## vapor-phase oxidative addition (OA) step RhH(CO)$_{3}$ + HI → RhH$_{2}$I(CO)$_{3}$
transition-state theory with Eckart tunneling on PW6B95-D3(BJ)//ωB97X-D3(BJ) results
remark: the same calculation in ωB97M-V missed its lab check on rates; part of the path wasn't followed, so the barrier may be higher; overstated, as the saddle lies below the reactants; may be far slower at low pressure
log₁₀ of the second-order rate constant (cm³ molecule⁻¹ s⁻¹) in the infinite-pressure limit at 100 °C: -11.9
log₁₀ of the second-order rate constant (cm³ molecule⁻¹ s⁻¹) in the infinite-pressure limit at 200 °C: -12.2
log₁₀ of the second-order rate constant (cm³ molecule⁻¹ s⁻¹) in the infinite-pressure limit at 300 °C: -12.3
log₁₀ of the second-order rate constant (cm³ molecule⁻¹ s⁻¹) in the infinite-pressure limit at 400 °C: -12.4

## gas-phase oxygen atom transfer (OAT) reaction of MoI$_{4}$ with N$_{2}$O forming MoOI$_{4}$ and N$_{2}$
transition-state theory with Eckart tunneling on PW6B95-D3(BJ)//ωB97X-D3(BJ) results
remark: the same calculation in ωB97M-V missed its lab check on rates; spin-contaminated; needs a change of spin, so may be far slower; a path in another spin may be far faster
log10 k (k in cm³ molecule⁻¹ s⁻¹, 100 °C, singlet path, high-pressure limit): -31.3
log10 k (k in cm³ molecule⁻¹ s⁻¹, 200 °C, singlet path, high-pressure limit): -27.7
log10 k (k in cm³ molecule⁻¹ s⁻¹, 300 °C, singlet path, high-pressure limit): -25.1
log10 k (k in cm³ molecule⁻¹ s⁻¹, 400 °C, singlet path, high-pressure limit): -23.2